DFT results

monoclinic Y₂IrSi (space group C2, no. 5), iridium-site platinum, 1-in-7 replacement / r2SCAN+SOC / D(E) averaged from about 0.4 eV below to about 0.4 eV above E_F 0.689 states/eV per atom
monoclinic Fe₂CoNi (space group Cm, no. 8), neutral iron antisite on the nickel site, simulation box of 36 atoms / r2SCAN+rVV10 / D(E) averaged from about 0.4 eV below to about 0.4 eV above E_F 0.840 states/eV per atom / DOS spin polarization near E_F -66.91 % / net spin magnetisation per cell 74.82 μB / highest spin magnetic moment among all atomic sites 3.038 μB
triclinic AgHgF₆ (space group P1̄, no. 2), neutral fluorine vacancy defect (site 3 of 3), simulation box of 32 atoms / SOGGA11 / D(E) averaged from about 0.4 eV below to about 0.4 eV above E_F 0.223 states/eV per atom
rhombohedral Zr₃TaS₈ (space group R3̄m, no. 166), neutral interstitial sulfur, simulation box of 24 atoms / r2SCAN+D3(BJ) / D(E) averaged from about 0.4 eV below to about 0.4 eV above E_F 0.327 states/eV per atom
tetragonal YAl₆ (space group P4/nbm, no. 125), yttrium-site strontium, 1-in-4 replacement / r2SCAN+D3(BJ) / D(E) averaged from about 0.4 eV below to about 0.4 eV above E_F 0.275 states/eV per atom
FeCo2Ni2 (space group I4mm), Pd substituting for Co (next to 8 Co and 4 Fe), 1 in 18 / r2SCAN+rVV10 / D(E) averaged from about 0.4 eV below to about 0.4 eV above E_F 0.849 states/eV per atom / DOS spin polarization near E_F -66.40 % / net spin magnetisation per cell 68.7 μB / highest spin magnetic moment among all atomic sites 2.963 μB
hexagonal CaIn₃ (space group P6₃/mmc, no. 194), neutral interstitial boron atom, simulation box of 24 atoms / HSE / D(E) averaged from about 0.4 eV below to about 0.4 eV above E_F 0.414 states/eV per atom
LaAg8Cu4 (space group C2/m) / HSE / D(E) averaged from about 0.4 eV below to about 0.4 eV above E_F 0.298 states/eV per atom
rhombohedral PdPt₂Sb₂ (space group R3̄m, no. 166), antimony-site silicon, 1-in-14 replacement / r²SCAN / D(E) averaged from about 0.4 eV below to about 0.4 eV above E_F 0.370 states/eV per atom
orthorhombic Ge₈SiC (space group Imm2, no. 44), silicon-site aluminum, 1-in-5 replacement / GFN1-xTB (tight binding) / D(E) averaged from about 0.4 eV below to about 0.4 eV above E_F 0.106 states/eV per atom
tetragonal ordered Si₀.₅Sn₀.₅ (space group I4̄m2, no. 119), tin-site magnesium (next to 4 Sn), 1-in-25 replacement / MS-PBEl / D(E) averaged from about 0.4 eV below to about 0.4 eV above E_F 0.126 states/eV per atom
orthorhombic Mg₄La₂PtPd (space group Amm2, no. 38), lanthanum-site yttrium (next to 10 Mg and 3 Pd), 1-in-6 replacement / HSE / D(E) averaged from about 0.4 eV below to about 0.4 eV above E_F 0.457 states/eV per atom
hexagonal PdAg (space group P6̄m2, no. 187) / r²SCAN / D(E) averaged from about 0.4 eV below to about 0.4 eV above E_F 0.450 states/eV per atom
CaNi4Ga8 (space group C2/m) / r2SCAN+rVV10 / D(E) averaged from about 0.4 eV below to about 0.4 eV above E_F 0.335 states/eV per atom
trigonal Pt₃Au₂ (space group P3̄m1, no. 164) / r²SCAN / D(E) averaged from about 0.4 eV below to about 0.4 eV above E_F 0.879 states/eV per atom
tetragonal Au₃Ag (space group I4/mmm, no. 139) / r²SCAN / D(E) averaged from about 0.4 eV below to about 0.4 eV above E_F 0.256 states/eV per atom